Calculated properties

- single N atom adsorbed on clean GaAs(110): r2SCAN+rVV10 (remark: this method missed its lab check on barriers; the adatom is metastable, as it's lower once it enters or rearranges the surface; it may sink or react before it hops) second-lowest directional hopping barrier for surface diffusion 2.037 eV
- single Mg atom adsorbed on clean InP(110): r2SCAN+rVV10 (remark: this method missed its lab check on barriers; the adatom is metastable, as it's lower once it enters or rearranges the surface; the program warned about an electronic state) second-lowest directional hopping barrier for surface diffusion 1.271 eV
- single Sb atom adsorbed on clean InAs(110): r2SCAN+rVV10 (remark: this method missed its lab check on barriers) second-lowest directional hopping barrier for surface diffusion 1.067 eV